Calculated properties

r2SCAN meta-GGA predicts that interstitial Ru in zinc-blende ZnSe in F-43m has a distance between Ru and its nearest neighbor Zn in the +2 charge state of 2.67 Å, a distance between Ru and its nearest neighbor Zn in the +1 charge state of 2.60 Å and a distance between Ru and its nearest neighbor Zn in the 0 charge state of 2.55 Å.